Simulation summary

With LAK on r²SCAN geometries, we obtain for an H atom (of a hydroxyl; nearest O at 1.018 and 1.55 Å; its O has In at 2.10 Å (which has 5 O), In at 2.23 Å (5 O), In at 2.36 Å (6 O)) at an O vacancy holding two H (charge +2; as one H on metal and a hydroxyl; the missing O was bonded to 2 In and 1 Zn; nearest metals Zn at 1.9 Å, In at 2.3 Å, In at 2.5 Å, Zn at 2.7 Å and In at 3.4 Å) in amorphous ternary oxide containing indium and zinc in a mole ratio of 5 to 1 (remark: such values missed their lab check, which had only other elements; a learned potential made the glass) an electric quadrupole coupling constant C_Q of the ²H nucleus of 0.149 MHz and an asymmetry parameter η of the electric field gradient tensor of 0.09.
Calculations on Sb on Te's site in zinc-blende CdTe (space group F-43m) with HSE06 yield a minimum Sb–Cd interatomic distance in charge state 0 of 2.75 Å and a Sb dopant offset from the lattice site at q = 0 of 0.03 Å.
With DD-PBE0 on HSE06 geometries, we obtain for a F-on-N substitution neighboring a Zn-on-Ga substitution in wurtzite gallium nitride (space group No. 186) (charge 0, spin 1/2, about C1 symmetry, nucleus: Ga with 4 N at 1.94 to 1.95 Å, 3.16 Å from the atom with the most spin) (remark: this charge is never the stable one; the isotropic part lacks core polarization) a Fermi contact term for ⁶⁹Ga of 79.9 MHz and an anisotropic part (A∥ − a_iso)/2 of the ⁶⁹Ga hyperfine interaction of 3.22 MHz.
Calculations on interstitial H in ZrSiO4 (space group I41/amd) (net spin 1 μB at charge 0 and 0 μB at charge -1, in a metastable form at charge 0) with r²SCAN (remark: one charge is never the lowest (negative U); one vibration describes it poorly; such barriers missed their lab check, and real ones can be far lower) yield a height of the crossing point above the initial-state minimum in the configuration coordinate diagram, electron capture at q = 0 of 0.02 eV, a Marcus barrier for electron capture in charge state 0 of 0.06 eV, a classical hole-capture energy barrier from the crossing of the configuration-coordinate curves, initial charge -1 of 0.21 eV and a ΔEb for h⁺ capture (Marcus), initial charge state -1 of 0.04 eV.
Calculations on Cd diffusing interstitially in tantalum nitride (space group No. 189) with PBEsol on r²SCAN geometries (remark: not checked against measurements) yield an Em along [001] of 2.60 eV, a 3D migration barrier of 3.01 eV, an energy cost of the true interstitial over the most stable form, where it replaces a host atom on its site of 0.13 eV and an activation energy for migration as a true interstitial, with no stop on a host atom's site of 2.47 eV.
Calculations on the surface reaction CHCHCHC_ads → CCHCHC_ads + H_ads on single-crystal Rh(100) with harmonic transition-state theory on RPBE//rev-vdW-DF2 yield a log10 of the forward rate constant in s⁻¹ at 200 °C of 10.6, a log10 of the forward rate constant in s⁻¹ at 300 °C of 11.1, a log10 of the forward rate constant in s⁻¹ at 400 °C of 11.5 and a base-10 logarithm of the per-site reverse rate constant in s⁻¹ at 300 °C and unit coverages of 6.9.
Calculations on BaTiO₃ (perovskite, 8 f.u. cell, 4 Bi in place of Ba, 4 Sc in place of Ti) (one quasi-random cell, stress-free) with r²SCAN+rVV10 (remark: not checked against measurements) yield a formation energy relative to 0.5 perovskite BaTiO₃ + 0.5 perovskite BiScO₃ of 82.9 meV per formula unit.
With r²SCAN, we obtain for Ta grain-boundary diffusion in the Σ = 11 (113)[11̄0] symmetric tilt GB of FCC Ir (remark: this method missed its lab check) an excess energy of Ta on a substitutional site over the most favorable Ta configuration there of 0.00 eV and an energy of the Ta_Ir–V_Ir pair relative to the most stable Ta state there of 1.30 eV.
Calculations on HfO₂:Y (12.5 cat%) in the monoclinic P21/c phase with compensating V_O on 3.12% of sites (clamped to the polar phase's (001) plane at +2% biaxial strain, in its own lowest orientation, one quasi-random Hf28Y4O62 cell) with r²SCAN+rVV10 yield a mass per unit volume of 9.390 g/cc and an effective polar phonon wavenumber of 335 cm-1.
With r²SCAN, we obtain for Sn₄Ni₃ (space group No. 12) (Ni3Sn4-type structure, axes b < c < a, β = 105°, in tension along [100], other stresses relaxed) a volume change at 13.1% tensile strain of 6.9 %, a volume change at 13.8% tensile strain of 7.1 %, a volume change at 14.1% tensile strain of 7.1 %, a volume change at 14.4% tensile strain of 6.3 % and a volume change at 15% tensile strain of 6.3 %.
Calculations on the reaction Si-OH + H2S → Si-SH + H2O of one molecule with one Si-OH bond in non-crystalline SiO₂ with 1 mol of OH per 6 mol of Si (simulation cell Si₃₆O₇₅H₆) (mean over 3 typical bonds) with rev-vdW-DF2 on r²SCAN+rVV10 geometries (remark: the same calculation in r2SCAN+rVV10 missed its lab check on reaction energies; the glass is a bond-switching model) yield a ΔE_rxn (vs. free molecule + empty glass, by-product removed to the gas phase, negative = favourable) of 0.59 eV.
Calculations on a Zn atom (bonded to 4 O and 1 H; to 4 O without the defect; 2.07 Å from the defect) at an O vacancy holding one H (charge -1; as H on metal; the missing O was bonded to 4 Zn; nearest metals Zn at 1.8 Å, Zn at 1.9 Å, Zn at 2.1 Å, Zn at 2.1 Å and Ga at 3.5 Å) in In-Ga-Zn oxide (amorphous, 5:1:6 metal atomic ratio) with r²SCAN (remark: such values missed their lab check; a learned potential made the glass; it may ionize in a larger cell; metals trap two of the electrons, and in HSE06 such forms are almost never as stable as charge +1) yield a ⁶⁷Zn quadrupolar coupling constant C_Q of 22.0 MHz and an asymmetry parameter η of the electric field gradient tensor of 0.57.
Calculations on the etch step H2O2(g) → H2O (near the surface, with no covalent bond to it) + O (on the site's own Ge and its neighbour Si), with the surface's Ge-Si (the named bond) parted (the first reaction of H2O2 near the Ge-Si dimer bond of (*Si)2(*SiH)GeH) on Si₀.₅Ge₀.₅(100)-2×1 capped with one H per dimer atom (near the site: one Si atom starts bonded to H at 1.49, Ge at 2.38, Ge at 2.39, Ge at 2.44 Å, 1.22 nm² cell) with transition-state theory on HSE06-D3(BJ)//r²SCAN+rVV10 with a ωB97M-V cluster correction (remark: r2SCAN+rVV10 missed its lab check on barriers; another bond may react more easily; one random arrangement of the alloy) yield a log10 of the pseudo-first-order rate constant in s⁻¹ per free site, from the gas at 1 Torr and 25 °C of -16.1, a log10 of the pseudo-first-order rate constant in s⁻¹ per free site, from the gas at 1 Torr and 250 °C of -8.1, a log10 of the pseudo-first-order rate constant in s⁻¹ per free site, from the gas at 1 Torr and 600 °C of -3.7, a log10(k/s⁻¹) from the adsorbed state at 25 °C of -9.7 and a log10(k/s⁻¹) from the adsorbed state at 250 °C of -0.4.
Calculations on a single Ag adatom at an A step (with a square microfacet) of Os(0001) with PBEsol yield a step-foot site energy referenced to the terrace of -0.785 eV.
Calculations on an Ag-on-Al substitution in ordered In₀.₇₅Al₀.₂₅As (space group No. 215) (an ordered alloy) with HSE06 yield an emission linewidth at 300 K for electron capture by the -1 charge state of 0.21 eV.
With optB88-vdW//rev-vdW-DF2, we obtain for CH₂CCHNCH₂* → CH₂CCHNCH* + H* on θ-CuAl₂(101) (Al/Cu-terminated) (remark: the same calculation in rev-vdW-DF2 missed its lab check) a transition-state energy relative to the adsorbed reactant of 1.15 eV and a transition-state level on the energy profile, with the gas-phase reactant as zero of -1.60 eV.